Simulation summary

reaction SiH3CH3* → CH3* + SiH3* on Co/Si-terminated CoSi(100) precovered with 1.9 (EtCp) per nm², supercell area of 1.56 nm² by optB88-vdW//rev-vdW-DF2 (remark: the same calculation in rev-vdW-DF2 missed its lab check on clean surfaces' barriers) -> reverse activation barrier from the separately adsorbed products 1.05 eV, energy of the transition state relative to the gas-phase reactant -0.15 eV
reaction HCOOH* → HCO* + OH* on Mo(110) precovered with 2.3 acac per nm², 1.75 nm² cell, acac: acetylacetonate by rev-vdW-DF2 (remark: this method missed its lab check on clean surfaces' barriers; the layer rearranges into a higher form than its reference, and a lower one may exist; the layer rearranges into a lower form than its reference; the layer has a lower arrangement that the search missed) -> reverse activation barrier from the separately adsorbed products 2.06 eV
the reaction SiH2I2* → SiHI2* + H* on Ru/Si-terminated CsCl-type RuSi(110) precovered with 7.2 Cl per nm², 0.97 nm² cell by r2SCAN+rVV10//rev-vdW-DF2 (remark: the same calculation in rev-vdW-DF2 missed its lab check on clean surfaces' barriers; the layer rearranges into a higher form than its reference, and a lower one may exist; the surface itself rearranges) -> reverse activation barrier from the separately adsorbed products 1.03 eV
the reaction SiI3OCH3* → SiI2OCH3* + I* on Si-terminated NbSi2(10-12) precovered with 11.7 O per nm², 1.53 nm² cell by r2SCAN+rVV10//rev-vdW-DF2 (remark: the same calculation in rev-vdW-DF2 missed its lab check on clean surfaces' barriers; the surface itself rearranges; the layer rearranges into a lower form than its reference; the layer rearranges into a higher form than its reference, and a lower one may exist; the layer has a lower arrangement that the search missed; may include a further rebuilding of the surface) -> reverse activation barrier from the separately adsorbed products 2.32 eV
Si₂H₆* + F* → SiH₃SiH₂* + HF* on Ru(0001) predosed to 11.8 F per nm², supercell area of 1.02 nm² by optB88-vdW//rev-vdW-DF2 (remark: the same calculation in rev-vdW-DF2 missed its lab check on clean surfaces' barriers; an adsorbed state may be short-lived; only an estimate, as no saddle converged) -> reverse activation barrier from the separately adsorbed products 2.06 eV
O₂* → 2 O* on Cp-precovered Rh(211) (1.7 Cp/nm²), supercell area of 1.78 nm² by r2SCAN+rVV10//rev-vdW-DF2 (remark: the same calculation in rev-vdW-DF2 missed its lab check on clean surfaces' barriers; the search may have missed a lower arrangement of the layer; the slab's lower magnetic state isn't used) -> reverse activation barrier from the separately adsorbed products 2.87 eV
reaction SiF* → F* + Si* on Si-terminated tetragonal WSi2(112) precovered with 4.8 Cl per nm², supercell area of 1.24 nm² by optB88-vdW//rev-vdW-DF2 (remark: the same calculation in rev-vdW-DF2 missed its lab check on clean surfaces' barriers; the surface itself rearranges; the layer rearranges into a higher form than its reference, and a lower one may exist) -> reverse activation barrier from the separately adsorbed products 1.34 eV